We ran rev-vdW-DF2 on a 2D slab of SnSSe (+0.75% uniaxial strain in its plane, at right angles to a shortest lattice vector) and found that its ionization potential is 6.3 eV.
We ran DFT (PBEsol) on a sheet of PdPtSe2S2 (+0.75% uniaxial strain along a shortest lattice vector) and found that its ionization potential is 5.3 eV.
When a sheet of PbO (+1.2% uniaxial strain in its plane, at right angles to a shortest lattice vector) is calculated with HSE03, the ionization potential is 5.3 eV.
We ran r2SCAN meta-GGA on a 2D slab of TiSn3S8 (on the lattice of ZrSn3S8) and found that its ionization potential is 6.9 eV.
When a 2D slab of CaZnCl4 (+0.75% biaxial strain in its plane) is calculated with DFT (PBE), the ionization potential is 7.9 eV.
We ran PBEsol+D3 on a sheet of SrPbPBr (remark: doubtful) and found that its ionization potential is 6.1 eV.
When a 2D slab of BaBi2Te4 is calculated with DFT (PBEsol), the ionization potential is 5.7 eV.
When a sheet of AlIn4GaTe6 is calculated with DFT (PBEsol) (remark: doubtful), the ionization potential is 5.4 eV.
When a 2D slab of GeS is calculated with RPBE, the ionization potential is 5.0 eV.
We ran PW91 on a sheet of Bi2Te3 (+2% biaxial strain in its plane) and found that its ionization potential is 5.5 eV.
When a sheet of HfSe2 (-0.5% biaxial strain in its plane) is calculated with BLYP, the ionization potential is 6.2 eV.
We ran DFT (PBE) on a sheet of SnSe2 (on the lattice of PtSe2) and found that its ionization potential is 5.7 eV.
When a 2D slab of NbWReS6 (-0.5% uniaxial strain in its plane, at right angles to a shortest lattice vector) is calculated with DFT-LDA, the ionization potential is 6.0 eV.
When a 2D slab of ZrSnS4 is calculated with HSE06 hybrid DFT, the ionization potential is 7.1 eV.
When a sheet of InTeI is calculated with DFT (PBE), the ionization potential is 6.2 eV.
We ran DFT-LDA on a sheet of SnGeSe2 and found that its ionization potential is 5.0 eV.
When a sheet of W2SeTe3 (+3% uniaxial strain in its plane, at right angles to a shortest lattice vector, other dimensions held) is calculated with DFT (PBE) (remark: doubtful), the ionization potential is 4.7 eV.
We ran DFT (PBE) on a 2D slab of SbVC2 (+2.4% biaxial strain in its plane) (remark: doubtful) and found that its ionization potential is 5.7 eV.
We ran DFT (PBEsol) on a sheet of Zr2SSe3 and found that its ionization potential is 5.8 eV.
We ran PBEsol+U on a 2D slab of NiO8Cl2 and found that its ionization potential is 8.3 eV.
When a sheet of SnBiSbTe4 is calculated with r2SCAN meta-GGA (remark: doubtful), the ionization potential is 5.2 eV.
When a 2D slab of Mo2S3Se (-1% biaxial strain in its plane) is calculated with HSE06@PBE (remark: doubtful), the ionization potential is 5.6 eV.
We ran HSE06@PBE on a sheet of GaTe (+1% uniaxial strain in its plane, at right angles to a shortest lattice vector) and found that its ionization potential is 5.3 eV.
When a 2D slab of ZnCl2 (-1% biaxial strain in its plane) is calculated with r²SCAN+D3(BJ), the ionization potential is 8.1 eV.